Calculated properties

When Pb2Si3C3Sn2 in R3m is calculated with DFT (LDA), the N(E) within ~0.2 eV of EF is 0.297 states/eV per atom.
When ZrHf3C3Sn in P3m1 (at p = 6 GPa) is calculated with AM05, the N(E) within ~0.2 eV of EF is 0.473 states/eV per atom.
When ZrReS4 in P-6m2 is calculated with SCAN, the N(E) within ~0.2 eV of EF is 0.476 states/eV per atom.
When S in Pm-3m is calculated with DFT-PBEsol, the N(E) within ~0.2 eV of EF is 0.443 states/eV per atom.